FeNiSb6 [Pn-3] / DFT (r2SCAN) / formation enthalpy -0.08 eV atom⁻¹
LuCl2 [P63/mmc] / r2SCAN+D4 / formation enthalpy -2.25 eV atom⁻¹
La5Sn4 [Pnma] / DFT (r2SCAN) / formation enthalpy -0.93 eV atom⁻¹
V3O2Te4 [C2/m] / r2SCAN+rVV10 / formation enthalpy -1.10 eV atom⁻¹
Rb3Hf2I7 [C2/c] / r2SCAN+rVV10 / formation enthalpy -1.24 eV atom⁻¹
Sr9Sn3O2 [P-3m1] / DFT (r2SCAN) / formation enthalpy -1.32 eV atom⁻¹
rhombohedral Sb2Se3, nonmagnetic calculation / r2SCAN+rVV10 / formation enthalpy -0.27 eV atom⁻¹ [expt.: Sb2Se3 (orthorhombic, Pnma): formation enthalpy = -127.6 kJ/mol, or -0.2645 eV/atom (298 K)]
Cs20As4TeS15F8 [Cm] / HSEsol / formation enthalpy -1.52 eV atom⁻¹
ordered Ga0.2Al0.8N [P21] / r2SCAN+rVV10 / formation enthalpy -1.48 eV atom⁻¹
AlNbO3 [P-62m] / DFT (r2SCAN) / formation enthalpy -2.92 eV atom⁻¹
Ru14B9 [P-6] / DFT (r2SCAN) / formation enthalpy -0.24 eV atom⁻¹
Hf6NiPd [Pm-3] / DFT (r2SCAN) / formation enthalpy -0.12 eV atom⁻¹
CaMgSbBr [P63mc] / r2SCAN+rVV10 / formation enthalpy -1.33 eV atom⁻¹
Zr5CSb3 [P63/mcm] / DFT-PBEsol / formation enthalpy -0.87 eV atom⁻¹
Ti21W2O48 [Amm2] / r2SCAN+U / formation enthalpy -3.12 eV atom⁻¹
HgZn2Ge3I12 [Pm] / DFT (r2SCAN) / formation enthalpy -0.43 eV atom⁻¹
BaLa3Al4O12 [Im-3m] / DFT (r2SCAN) / formation enthalpy -3.40 eV atom⁻¹
Ag15Au2Ir15S32 [C2/m] / r2SCANh / formation enthalpy -0.42 eV atom⁻¹
Sn3Sb2Te3 [R3m] / r2SCAN+rVV10 / formation enthalpy -0.20 eV atom⁻¹
LaCu3Al2 [Cmmm] / DFT (r2SCAN) / formation enthalpy -0.40 eV atom⁻¹
Ti3Cu2ZnAl6 [P4/mmm] / r2SCAN+rVV10 / formation enthalpy -0.42 eV atom⁻¹
ZnAlON [Pmc21] / DFT (r2SCAN) / formation enthalpy -1.70 eV atom⁻¹
Ni12Ge2As2P2H [P1], nonmagnetic calculation / DFT (r2SCAN) / formation enthalpy -0.27 eV atom⁻¹
Nb4N5 [Immm] / DFT (r2SCAN) / formation enthalpy -1.15 eV atom⁻¹
LiSc4Zn5 [C2/m] / DFT (r2SCAN) / formation enthalpy -0.34 eV atom⁻¹
YScRu2 [Fm-3m] / DFT (r2SCAN) / formation enthalpy -0.40 eV atom⁻¹
TlAsO4 [Cmcm] / r2SCAN+rVV10 / formation enthalpy -1.17 eV atom⁻¹
K3Ba5Pt4Zn3C12P [P3m1] / r2SCAN+rVV10 / formation enthalpy -0.40 eV atom⁻¹
Mn3(AsO4)2 [P21/c] / hybrid DFT (HSE06) / formation enthalpy -1.69 eV atom⁻¹ [expt.: Mn3(AsO4)2 (phase not stated): formation enthalpy = -2366.3 kJ/mol (single crystal, 298.15 K)]
PrAl2N3 [Cmc21] / DFT (r2SCAN) / formation enthalpy -1.52 eV atom⁻¹
Y4AlTe3 [P2/c] / DFT-PBEsol / formation enthalpy -1.14 eV atom⁻¹
BeB2O4 [R-3] / hybrid DFT (HSE06) / formation enthalpy -2.62 eV atom⁻¹